DFT results

hexagonal RbZnSb (P$\bar{6}$m2) was studied in GGA-PBEsol, where its effective mass of electrons equals 0.05 mₑ.
rhombohedral KLi$_{2}$P (R3m) was studied in GGA-PBEsol, where its effective mass of electrons equals 0.20 mₑ.
monoclinic Rb$_{2}$YScSe$_{2}$S$_{2}$ (P2/m) was studied in vdW-DF2, where its effective mass of electrons equals 0.77 mₑ.
monoclinic CaMgIn$_{2}$I$_{6}$ (Pm) was studied in r2SCAN+rVV10 (remark: doubtful), where its effective mass of electrons equals 0.56 mₑ.
Within GGA-PBEsol, monoclinic Fr$_{2}$Cs$_{3}$RbH$_{6}$ (Cm) (remark: doubtful) is found to have an effective mass of electrons of 0.42 mₑ.
Within r²SCAN, monoclinic Lu$_{3}$AlC$_{2}$F$_{4}$ (Cm) is found to have an effective mass of electrons of 0.68 mₑ.
Within DFT-LDA, MgZn3Ge2O8 (Cm) is found to have an effective mass of electrons of 0.24 mₑ.
Within DFT-LDA, orthorhombic Zn$_{3}$Se$_{2}$O (Cmc2$_{1}$) is found to have an effective mass of electrons of 0.09 mₑ.
Within r²SCAN, InGa3S4Te2 (Cm) is found to have an effective mass of electrons of 0.28 mₑ.
cubic Zn$_{2}$PbO$_{4}$ (Fd$\bar{3}$m) was studied in HSE, where its effective mass of electrons equals 0.17 mₑ.
Within optB88-vdW, monoclinic CsKAuP (P2$_{1}$/m) (remark: doubtful) is found to have an effective mass of electrons of 0.37 mₑ.
monoclinic HgSb$_{2}$F$_{8}$ (C2/m) was studied in GGA-PBEsol, where its effective mass of electrons equals 1.60 mₑ.
Within r2SCAN+D3(BJ), triclinic Bi$_{3}$SbS$_{4}$Br$_{4}$ (P1) is found to have an effective mass of electrons of 0.32 mₑ.
MgCd3Te3Se (Pm) was studied in GGA-PBEsol, where its effective mass of electrons equals 0.08 mₑ.
trigonal CsNaAg$_{2}$Te$_{2}$ (P$\bar{3}$m1) was studied in GGA-PBEsol, where its effective mass of electrons equals 0.08 mₑ.
Within r²SCAN, orthorhombic Ga$_{2}$AlP$_{2}$As (Imm2) (remark: doubtful) is found to have an effective mass of electrons of 0.37 mₑ.